crystal	space group	system	method	remark	result	measured
Sc4InN5	Immm	-	GGA-PBEsol	-	ΔE<sub>f</sub> -1.6 eV per atom	-
triclinic In2 P2 S2 Se5 Te1	P1, #1	-	GGA-PBEsol	doubtful	⟨ε<sub>∞</sub>⟩ 8.217; n<sub>∞</sub> (orientational average) 2.867	-
rhombohedral Mo2 O3	R-3c, #167	uniaxial strain ε = +0.5% along [11-20]	optB86b-vdW	-	density of states N(E) averaged over approximately E<sub>F</sub> ± 0.2 eV 0.157 states/eV per atom	-
tetragonal Ag2 Al1 Ca1 S4	I-42m, #121	-	MS2	doubtful: it includes the strain energy of another functional's geometry	ΔE<sub>f</sub> -0.9 eV per atom	-
monoclinic Au5 Sn1	C2, #5	-	PET-OMAD-S (machine-learned potential)	-	ΔE<sub>f</sub> -0.1 eV per atom	Au5 Sn1 (ζ′, hcp, R32): formation enthalpy -34.8 kJ/mol, or -0.0601 eV/atom
trigonal Al1 N2 Sc1	P3m1, #156	at 10 GPa	r²SCAN	without LO-TO splitting	top zone-centre optical mode 729 cm^-1	-
tetragonal Cl4 Cs1 Ge1 Rb1	I4mm, #107	+2% uniaxial deformation along [110], cell otherwise fixed	HSE	-	calculated band-gap energy 2.4 eV	-
monoclinic Br1 Cl5 Cs2 Ge2	Cm, #8	-	r²SCAN	-	effective mass of electrons 0.87 m0	-